Calculated properties

crystal & space group & system & method & remark & result \\
\hline
Ca3HfMn2O9 & P-3m1, #164 & - & PBEsol+U & - & largest single-site spin moment (m_max) 2.863 Bohr magnetons \\
SrCuCrS3 & P21/m & spins up-down-up-down & LDA (VWN)+U & - & largest single-site spin moment (m_max) 2.914 Bohr magnetons; total energy with respect to the solution started from parallel spins 19.68 meV per Cr atom \\
TlNiGaF6 & P312, #149 & - & SCAN+rVV10 & - & largest single-site spin moment (m_max) 1.761 Bohr magnetons \\
Cd3MnS3Se & Amm2 & +2% biaxial strain in the (001) plane & TASK & - & largest single-site spin moment (m_max) 4.450 Bohr magnetons \\
Sr2CuF6 & Cmce & - & r²SCAN & - & largest single-site spin moment (m_max) 0.754 Bohr magnetons \\
Mn2MoN & R3m & -2% biaxial strain in the (11-20) plane & HISS & doubtful: the cells may be in different spin or electronic states, so their differences needn't come from the stated change & largest single-site spin moment (m_max) 3.257 Bohr magnetons \\
Ba2CuSi2O7 & P-421m & at 6 GPa & r²SCAN & - & largest single-site spin moment (m_max) 0.700 Bohr magnetons \\
Mn2InAl & P4/mmm, #123 & - & PBEsol & doubtful: the cells may differ in a second way, such as a distortion that only some of them made, so their differences needn't come from the stated change & largest single-site spin moment (m_max) 2.486 Bohr magnetons \\